| Compound | Symmetry | Functional | Remark | Result |
|---|---|---|---|---|
| InYNa₂O₄ | P2/m | HSE06 | - | calculated least direct gap 4.21 eV; calculated band gap with spin-orbit coupling 4.11 eV |
| K₂PrZrP₃O₁₂ | P2₁3 | r2SCAN | - | distance to the next valence band 0.00 eV |
| BaLaN4 | C2 | r2SCAN | - | elastic constant (C11) 137 GPa; elastic constant (C12) 55.3 GPa; elastic constant (C13) 55.6 GPa; elastic constant (C22) 116 GPa; elastic constant (C23) 65.0 GPa; elastic constant (C33) 114 GPa |
| RuNdAsO | P4/nmm | r2SCAN | - | elastic constant (C11) 209 GPa; elastic constant (C12) 94.3 GPa; elastic constant (C13) 75.1 GPa; elastic constant (C33) 123 GPa; elastic constant (C44) 41.3 GPa; elastic constant (C66) 92.6 GPa |
| HfNa₂I₆ | R3̄ | r2SCAN shifted to the HSE06 gap + spin-orbit coupling | - | refractive index at long wavelengths 2.11; electronic permittivity 4.45; refractive index at 589 nm 2.26; birefringence at long wavelengths 0.016; birefringence at 589 nm 0.030; Abbe number 7.9 |
| BaUTiO6 | P21/c | r2SCAN | - | nearest neighbours (Ti–O) 1.71 Å; nearest neighbours (U–O) 1.85 Å; nearest neighbours (Ba–O) 2.67 Å |
| Y2MgNi9 | R3m | r2SCAN | - | log moment slope with log volume 1.56; hydrostatic bulk modulus 147 GPa |
| Zn₂PtMn | I4/mmm | r2SCAN | - | colour CIELAB (L*) 81; colour CIELAB (a*) -1; colour CIELAB (b*) -3; colour CIELAB (C*) 3 |
| TiZr₂Se₄ | C2/m | r2SCAN | - | log moment slope with log volume 1.69; hydrostatic bulk modulus 72.2 GPa |
| Sr2CaRh3O8 | R3m | r2SCAN | - | energy of formation -1.82 eV/atom |
| fluorite-type cobalt(II) fluoride | - | HSE06 | - | calculated least direct gap 5.78 eV |
| Zn₃RuSc₂ | R3̄m | r2SCAN | metallic, and in good metals electrons carry most of the heat | electronic thermal conductivity by Wiedemann Franz at 300 K 30 W/(m K); bulk over shear modulus 2.13; longitudinal sound speed 5.43 km/s; transverse sound speed 2.92 km/s; mean sound speed 3.26 km/s; Debye temperature 383 K; minimum lattice thermal conductivity 0.98 W/(m K) |
| Ga₉Rh₃Y₂ | Cmcm | r2SCAN | - | resistivity times mean free path along worst axis 39.0 ×10⁻¹⁶ Ω m² |
| La2CoInBi | P4/mmm | r2SCAN+rVV10 | - | states at the Fermi level per eV per atom of its element (Bi 6p) 0.13 |
| PdCs₂Br₂F₄ | I4/mmm | r2SCAN+rVV10 | - | electron density of states mass 0.99 m_e; effective density of conduction states at 300 K 2.5e+19 per cm³; distance to the next conduction band 1.18 eV; hole mass 1.9 m_e; hole density of states mass 6.8 m_e; effective density of valence states at 300 K 4.5e+20 per cm³ |
| MnFeP2 | P21/m | r2SCAN | - | plasma frequency 1.70 eV; rms Fermi velocity 2.12 ×10⁵ m/s; resistivity times mean free path 39.7 ×10⁻¹⁶ Ω m²; lowest plasma frequency 1.45 eV; highest plasma frequency 1.86 eV; resistivity times mean free path along best axis 32.4 ×10⁻¹⁶ Ω m² |